{"formula": "K2PdO2", "sg": "Cmc21, no. 36", "xc": "DFT-r2SCAN", "energy of formation [eV/atom]": -1.21}
{"formula": "Ba2Au4InSi3", "sg": "P-4m2, no. 115", "xc": "DFT-HSE06", "energy of formation [eV/atom]": -0.44}
{"formula": "ordered VS0.5Se1.5", "sg": "Pmm2, no. 25", "xc": "HSE06+D3(BJ)", "remark": "doubtful: it includes the strain energy of another functional's geometry", "energy of formation [eV/atom]": -0.87}
{"formula": "Nb3S5Se", "sg": "P3m1, no. 156", "xc": "SevenNet-l3i5 (machine-learned potential)", "remark": "doubtful: it includes the strain energy of another functional's geometry", "energy of formation [eV/atom]": -0.97}
{"formula": "VPdPt", "sg": "Fddd, no. 70", "xc": "DFT-r2SCAN", "energy of formation [eV/atom]": -0.46}
{"formula": "PtCd3", "sg": "I4/mmm", "xc": "OFR2", "energy of formation [eV/atom]": -0.22}
{"formula": "FePdNi", "sg": "I4mm, no. 107", "xc": "MACE-MPA-0 (machine-learned potential)", "energy of formation [eV/atom]": -0.04}
{"formula": "Ga2Al4N5As", "sg": "Cm, no. 8", "xc": "PET-MAD-S 1.6 (machine-learned potential)", "energy of formation [eV/atom]": -1.01}
{"formula": "Ni4Ga3Ge", "sg": "R3", "xc": "MACE-MPA-0 (machine-learned potential)", "energy of formation [eV/atom]": -0.38}
{"formula": "TiPt3Al5", "sg": "Imm2, no. 44", "xc": "PET-OMAD-S (machine-learned potential)", "energy of formation [eV/atom]": -0.81}
{"formula": "PtPd2NiGe4", "sg": "Pm, no. 6", "xc": "DFT-HSE06", "remark": "doubtful: it includes the strain energy of another functional's geometry", "energy of formation [eV/atom]": -0.51}
{"formula": "Cs2InBr5", "sg": "P4/mmm, no. 123", "xc": "PBEsol+D3(BJ)", "remark": "doubtful: it includes the strain energy of another functional's geometry", "energy of formation [eV/atom]": -1.61}
{"formula": "TiTaGe2Si2", "sg": "F222", "xc": "DFT-r2SCAN", "energy of formation [eV/atom]": -0.36}
{"formula": "Cs2RbVOF5", "sg": "I4mm, no. 107", "xc": "SCAN+rVV10", "remark": "doubtful: it includes the strain energy of another functional's geometry", "energy of formation [eV/atom]": -3.15}
{"formula": "CIF3 (trifluoroiodomethane)", "sg": "Cmc21, no. 36", "xc": "SevenNet-l3i5+D3(BJ) (machine-learned potential)", "energy of formation [eV/atom]": -1.34}
{"formula": "Zr2Sn", "sg": "P63/mmc, no. 194", "xc": "OFR2", "energy of formation [eV/atom]": -0.53}
{"formula": "ordered Mg0.5Cd0.5Cl", "sg": "C2/m, no. 12", "xc": "optB86b-vdW", "energy of formation [eV/atom]": -1.42}
{"formula": "NbPd5Si", "sg": "P4/mmm", "xc": "PET-OMat-S (machine-learned potential)", "energy of formation [eV/atom]": -0.52}
{"formula": "PbCdSSe", "sg": "P2/m, no. 10", "xc": "DFT-PBEsol", "energy of formation [eV/atom]": -0.46}
{"formula": "ZrGe5P8", "sg": "I-4, no. 82", "xc": "PET-MAD-S 1.6 (machine-learned potential)", "energy of formation [eV/atom]": 0.05}
{"formula": "PbCd2ZnSe4", "sg": "Cm, no. 8", "xc": "DFT-r2SCAN", "energy of formation [eV/atom]": -0.66}
{"formula": "SnTe (tin telluride)", "sg": "I4/mmm, no. 139", "experimental value": "SnTe (cubic, Fm-3m): formation enthalpy -61 kJ/mol", "xc": "DFT-r2SCAN", "energy of formation [eV/atom]": -0.21}
{"formula": "Rh2Al3", "sg": "P-3m1, no. 164", "xc": "DFT-r2SCAN", "energy of formation [eV/atom]": -0.89}
{"formula": "ZrPdSi3", "sg": "P2/m", "xc": "DFT-HSE06", "energy of formation [eV/atom]": -0.60}